Simulation summary

CsCuHfTe₃ (space group P2₁/m), temperature: 600, bands: hse06, doping: 19
functional: r2SCAN's bands fitted to HSE06's (with spin-orbit coupling)
HSE06+SOC band gap of the bands used (negative for band overlap): 0.46 eV

Sn₄Si₂Se₃S₅ (space group P1)
functional: r2SCAN+rVV10
density: 4.33 g cm⁻³
energy relative to the most stable decomposition products: 37 meV/atom
cohesive energy per atom: 3.92 eV per atom